Computed values

| Compound | Method | Specific interface energy γ_i [J m-2] |
|---|---|---|
| HfH2 on AlGaN2(000-1) | r²SCAN | 1.06 |
| YC2 on BP(110) | r²SCAN | 0.77 |
| Au5Sn contact on InAs(110) | r²SCAN | 0.22 |
| V3Pd contact on Ge(111) | r²SCAN | 0.14 |
| NiSi contact on Si(001), with La segregation | r²SCAN | 0.94 |
| Sc3RuC4 contact on Cd2SeTe(110) | r²SCAN | -0.10 |
| Sn contact on GaN(000-1) | r²SCAN | 0.94 |
| Zr contact on BeTe(001) | r²SCAN | -0.39 |